First-principles data

Within rev-vdW-DF2, atomic H coadsorbed with a pre-existing I adlayer (6.5 atoms nm⁻²) on Si-terminated TaSi₂(101̄2) (slab cell with a surface area of 1.53 nm²) (remark: the surface itself rearranges; the search may have missed a lower arrangement of the layer) is found to have a shortest bond from adsorbate H to surface Ta of 1.91 Å.